{"formula": "(010) ordered Cd0.6Zn0.4S surface", "sg": "Cm, #8", "case": "thickness t = 5.9 Å", "xc": "GGA-PBEsol", "surface energy γ [J/m2]": 0.5}
{"formula": "InAlN2", "sg": "R3m", "case": "(11-20) surface, 6.6 Å film", "xc": "GGA-PBEsol", "surface energy γ [J/m2]": 1.6}
{"formula": "(10-10) wurtzite beryllium monoxide surface", "case": "thickness t = 11.7 Å", "xc": "Tersoff (force field)", "surface energy γ [J/m2]": 0.8}
{"formula": "(001) MoTi surface", "sg": "P21/m, #11", "case": "thickness t = 20.2 Å", "xc": "GGA-PBE", "surface energy γ [J/m2]": 2.2}